MgCdHg2Te4 in Pmm2 by HSE06 -> theoretical smallest direct gap 1.022 eV
RhCoAl2 in P4/mmm, P4/mmm order with 67% unlike pairs by PET-OMat-S (machine-learned potential) -> formation energy -0.82 eV/atom
cubic Ba<sub>2</sub>WInO<sub>6</sub> in Fm-3m, in the Ba<sub>2</sub>WAlO<sub>6</sub> lattice by PBEsol -> Poisson's ratio (Hill average) 0.330, longitudinal speed of sound in a polycrystal 6.873 km/s, transverse speed of sound in a polycrystal 3.462 km/s, elastic Debye temperature 500.8 K
monoclinic AgBi<sub>2</sub>F<sub>8</sub> in C2/m, under 20 GPa pressure by PBEsol (remark: doubtful: the average over energy may be far from the value at the Fermi level itself, and can even change the other way) -> density of states within about 0.4 eV of the Fermi level 0.304 states/eV per atom